Simulation summary

We ran rev-vdW-DF2 on Cl₂ on the 0.5 ML threefold-O (2×1) precovered Mo(110) surface (coverage 0.89 per nm², reacted: split into 2 × Cl (on Mo), 1 Cl-Cl bond opened) and found that its shortest Cl(adsorbate)-Mo(surface) bond length is 2.48 Å.